Simulation summary

Formula  Symmetry  Method  Result
ordered Si0.5Sn0.5O2  Cmmm, no. 65  HISS  theoretical band gap 5.42 eV
AgMnInTe3  P1, no. 1  r2SCAN  average electron effective mass 0.16 mₑ
ordered Ge0.625Si0.375  P-4m2, no. 115  r2SCAN  lowest ω_opt(Γ) (< 0 if imaginary) 77.76 cm⁻¹; lattice thermal conductivity (κ_xx + κ_yy + κ_zz)/3 at 300 K 41.12 W/(m·K); in-plane (⊥ c) lattice thermal conductivity at 300 K 45.51 W/(m·K); lattice thermal conductivity parallel to c (300 K) 32.34 W/(m·K); isotropic average of the lattice thermal conductivity tensor at 300 K in the absence of isotopic disorder 45.51 W/(m·K)
MoCo2Au2  P-3m1, no. 164  r2SCAN  net magnetic moment μ 0.69 Bohr magnetons per atom